First-principles data

1. Li2Sr8O(O2)8 in I4/mmm: PBEsol, on the structure from r²SCAN, of the electrons alone, at long wavelengths n_PBEsol 1.832, optical birefringence from the PBEsol functional 0.076
2. Tl2BiInS4 in R-3m: PBEsol, on the structure from r²SCAN, of the electrons alone, at long wavelengths n_PBEsol 3.561, optical birefringence from the PBEsol functional 0.281
3. CoSnTa2O8 in Cmmm: PBEsol, on the structure from r²SCAN+U, of the electrons alone, at long wavelengths n_PBEsol 2.519, optical birefringence from the PBEsol functional 0.248
4. Nb6V3O11 in #164: PBEsol, on the structure from r²SCAN+U, of the electrons alone, at long wavelengths n_PBEsol 4.564, optical birefringence from the PBEsol functional 0.411